DFT-r2SCAN gives Si substituting for Ti at the metastable form of the coincidence interface of C54 TiSi2(001) with N-terminated wurtzite AlN(000-1) (substituting on the most compressed Ti site, one antisite atom per 0.79 nm², matched at 4:9 surface cells, rotated by 0.1°, AlN strained by 2.5% and 1.9%, with a the shortest axis and c the longest) (remark: not checked against measurements; an idealized interface, with no sites tried inside the AlN; the clean interface may be only metastable) a segregation energy relative to a substitutional site in bulk TiSi2 (negative = favorable segregation) of -2.30 eV.